lanthanum phosphide LaP (P6<sub>3</sub>/mmc, #194) | GGA-PBE | density: 5.16 g/cm³ | energy above competing phases: 94 meV/atom | cohesive energy: 5.36 eV/atom | states at Fermi level: 0.13 per eV per atom; vs experiment: LaP (Fm-3m): density 5.22 g/cm³, cohesive energy 1050 kJ/mol (heats of formation)
calcium ruthenium phosphide CaRu<sub>2</sub>P<sub>2</sub> (I4/mmm, #139) | GGA-PBEsol | density: 6.45 g/cm³ | states at Fermi level: 0.28 per eV per atom